[HSE06 on r2SCAN geometries] amorphous InGaZnO4 (cooled at 3 K/ps), O atom (bonded to 2 In and 1 Ga at 1.83 to 2.11 Å), defect-free, quenched sample 1 (remark: such values missed their lab check; a learned potential made the glass): ¹⁷O quadrupolar coupling constant C_Q = 5.70 MHz